Simulation summary

Crystal, Symmetry, System, Functional, Result
orthorhombic Pb2SnNb3O9, Cmmm, shear strain of +3.38% between the [100] and [001] directions, PBEsol+DMFT, largest local d moment surviving at long times in the paramagnet 0.190 Bohr magnetons; largest instantaneous d-shell magnetic moment 1.489 Bohr magnetons; quasiparticle mass enhancement factor m*/mb 1.185
cubic SrMnIn3, Pm-3m, uniaxial strain ∥ [001]: +1%, PBEsol+DMFT, largest local d moment surviving at long times in the paramagnet 3.170 Bohr magnetons; largest instantaneous d-shell magnetic moment 3.432 Bohr magnetons
B20 MnSi, P2_13, at 5 gigapascals, PBEsol+DMFT, largest local d moment surviving at long times in the paramagnet 0.573 Bohr magnetons; largest instantaneous d-shell magnetic moment 1.914 Bohr magnetons; quasiparticle mass enhancement factor m*/mb 1.714
rhombohedral Co5Cu3, R-3m, -, PBEsol+DMFT, largest local d moment surviving at long times in the paramagnet 1.045 Bohr magnetons; largest instantaneous d-shell magnetic moment 1.650 Bohr magnetons; quasiparticle mass enhancement factor m*/mb 2.591